First-principles data

optB86b-vdW run on Ge₃Mo₅ in P6₃/mcm, hexagonal finished: net magnetization = 0.00 μB per atom
HSE06+D3 run on AsFe₂ in P4/nmm, tetragonal finished: net magnetization = 1.97 μB per atom
r2SCAN run on AlB2-type B₂U finished: net magnetization = 0.41 μB per atom
BEEF-vdW run on L12 LuPt₃ in Pm3̄m, cubic finished: net magnetization = 0.00 μB per atom
PBE+D3 run on Ge₃V₅ in I4/mcm, tetragonal finished: net magnetization = 0.00 μB per atom
LDA run on neodymium orthoferrite (FeNdO₃) (remark: 4f moments left out) finished: net magnetization = 0.52 μB per atom
PBE run on Tb3Fe5O12 in Ia-3d (remark: 4f moments left out) finished: net magnetization = 0.25 μB per atom [experiment: saturation moment per atom = 0.91 μB (garnet, saturation moment at 0 K)]
PBE run on hcp Dy (remark: 4f moments left out) finished: net magnetization = 0.00 μB per atom [experiment: saturation moment per atom = 10.2 μB (extrapolated to 0 K)]
r2SCAN+D4 run on HoIr in Pm3̄m, cubic (remark: in its own antiferromagnetic order; 4f moments left out) finished: net magnetization = 0.00 μB per atom
vdW-DF-cx run on Si₃U in Pm3̄m, cubic finished: net magnetization = 0.00 μB per atom
HSE06 run on dioptase (CuSiO₃·H₂O) (remark: in its own antiferromagnetic order) finished: net magnetization = 0.00 μB per atom
PBE+U run on BaFeSi4O10 in P4/ncc finished: net magnetization = 0.25 μB per atom
RPBE run on pyrite-type NiS2 in Pa-3 (remark: in its own antiferromagnetic order) finished: net magnetization = 0.00 μB per atom
HSEsol run on schafarzikite (FeO₄Sb₂) (remark: in its own antiferromagnetic order) finished: net magnetization = 0.00 μB per atom
vdW-DF2 run on CaFeSi2O6 in C2/c finished: net magnetization = 0.40 μB per atom
BEEF-vdW run on KYbSiS4 in P21 finished: net magnetization = 0.14 μB per atom